Simulation summary

When Zr (Im-3m) is measured, the density is 6.39 g/cm³ (beta, A2, bcc, high-temperature phase, stable above 862 C, X-ray). When Zr (P63/mmc) is measured, the cohesive energy is 6.14 eV per atom (heat of sublimation). r2SCAN gives body-centered cubic Zr a density of 6.61 g/cm3, a cohesive energy of the solid of 5.56 eV atom⁻¹ and a density of states at the Fermi energy of 1.69 per eV per atom.
r²SCAN+rVV10 predicts that SrZnSnSe4 in I222 has an orientation-averaged dn/dp of 37.54 10⁻³ per GPa, a max. stress optical coefficient (SOC) of 22.38 per TPa, a max. AOFM for longitudinal acoustic waves of 59.79 10⁻¹⁵ s³/kg and a highest value of the Brillouin figure n⁷p²/(ρv) of 1626 10⁻⁹ m² s/kg.
r²SCAN+rVV10 gives KAsP2S6 in #4 a density of 2.55 g/cm3, a decomposition energy (negative if stable) of 9 meV/atom and a cohesive energy of the solid of 3.46 eV atom⁻¹.
r²SCAN+rVV10, averaged at 300 K gives TlOBr in #12 an avg. m_h* of 3.433 m_0.